alpha-quartz silica, interstitial H atom complexed with Si-site Ga, spin-polarized, total moment 0 μB at charge state 0 and 1 μB at charge state -1 by hybrid DFT (HSE06) (remark: it has rearranged away from the named sites; one charge is never the lowest (negative U)) → charge-state transition level (0/−) referenced to the VBM 7.31 eV, charge-state transition level (0/−) under the CBM 0.51 eV